DFT results

r2SCAN meta-GGA predicts that Rb2Mg2Si2O7 in P-31m has a density of 4.16 g/cc, a signed distance to the hull of all other phases (positive above) of 73 meV/atom and an E_coh per atom of 5.37 eV/atom.

r2SCAN meta-GGA gives anticotunnite lithium oxide a density of 2.19 g/cc, a signed distance to the hull of all other phases (positive above) of 89 meV/atom and an E_coh per atom of 3.89 eV/atom. Measurements on Li2O (CaF2 type, Fm-3m) find a density of 2.013 g/cm³. Measurements on Li2O (Fm-3m) find a cohesive energy of 4.16 eV per atom.

r2SCAN+rVV10 gives Li3IrIn4 in I4/mmm a density of 8.06 g/cc, a signed distance to the hull of all other phases (positive above) of 31 meV/atom, an E_coh per atom of 3.23 eV/atom and a density of states at the Fermi energy of 0.23 per eV per atom.

r2SCAN meta-GGA gives BaTe4O9 in C2/c a density of 5.48 g/cc, a signed distance to the hull of all other phases (positive above) of -1 meV/atom and an E_coh per atom of 4.07 eV/atom.

r2SCAN meta-GGA predicts that Ca3Al2P4 in C2/c has a density of 2.47 g/cc, a signed distance to the hull of all other phases (positive above) of -35 meV/atom and an E_coh per atom of 4.19 eV/atom. Measurements on it find a density of 2.474 g/cm³ (monoclinic, 200 K, calculated from X-ray cell).

r2SCAN meta-GGA predicts that Ta3AlC2 in P63/mmc has a density of 12.45 g/cc, a signed distance to the hull of all other phases (positive above) of -15 meV/atom, an E_coh per atom of 7.77 eV/atom and a density of states at the Fermi energy of 0.07 per eV per atom. Experimentally, it has a density of 12.2 g/cm³ (theoretical density from lattice parameters).

r2SCAN+rVV10 predicts that CuBe2GaTe4 in I-42m has a density of 5.58 g/cc, a signed distance to the hull of all other phases (positive above) of 18 meV/atom and an E_coh per atom of 3.49 eV/atom.

DFT (PBEsol) predicts that W2AlSi3 in P4mm has a density of 9.63 g/cc, a signed distance to the hull of all other phases (positive above) of 8 meV/atom and a density of states at the Fermi energy of 0.34 per eV per atom.

r2SCAN+rVV10 predicts that chalcopyrite copper indium telluride has a density of 6.03 g/cc, a signed distance to the hull of all other phases (positive above) of -29 meV/atom and an E_coh per atom of 3.26 eV/atom. Measurements on it find a density of 6.1 g/cm³ (chalcopyrite) and a cohesive energy of 2.78 eV per atom (mass spectrometry).

r2SCAN+U gives Ga2VO4 in P4122 a density of 5.79 g/cc and a signed distance to the hull of all other phases (positive above) of 35 meV/atom.

r2SCAN meta-GGA predicts that uranium trisilicide in Pm-3m has a density of 8.20 g/cc, a signed distance to the hull of all other phases (positive above) of 13 meV/atom and a density of states at the Fermi energy of 0.46 per eV per atom. Experimentally, USi3 (Pm-3m) has a density of 8.15 g/cm³ (cubic, theoretical density).

r2SCAN+U predicts that Lu2Mn2O7 in Fd-3m has a density of 8.04 g/cc and a signed distance to the hull of all other phases (positive above) of -66 meV/atom.

r2SCAN meta-GGA predicts that KAu3In4 in C2/m has a density of 9.37 g/cc, a signed distance to the hull of all other phases (positive above) of 28 meV/atom, an E_coh per atom of 2.91 eV/atom and a density of states at the Fermi energy of 0.36 per eV per atom.

r2SCAN meta-GGA gives YNi7O12 in Im-3 a density of 6.29 g/cc, an E_coh per atom of 4.93 eV/atom and a density of states at the Fermi energy of 0.16 per eV per atom.

r2SCAN meta-GGA predicts that Lu3Fe7Co2 in R-3m has a density of 9.62 g/cc, a signed distance to the hull of all other phases (positive above) of 44 meV/atom, an E_coh per atom of 4.69 eV/atom and a density of states at the Fermi energy of 0.52 per eV per atom.

r2SCAN meta-GGA gives BaMg5O6 in C2/m a density of 4.28 g/cc, a signed distance to the hull of all other phases (positive above) of 285 meV/atom and an E_coh per atom of 4.95 eV/atom.